Computed values

Compound; Case; Theory; Remark; BE(Si 2p3/2) relative to E_vac of the surface prior to adsorption (single-line experimental calibration) [eV]; XPS chemical shift of Si 2p3/2 from the substrate component [eV]
pristine β-Si₃N₄(0001); "surface Si atom (bonded to 3 N, and to N of the adsorbate; 0.3 Å below the adsorbate-free surface's top heavy atom) beside intact adsorbed N2H4, surface coverage 0.67 nm⁻²"; HSE06 ΔSCF on r²SCAN+rVV10 geometries; "its lab check passed, but had no case like this; the surface is metastable, as it has a lower form"; 106.86; 0.05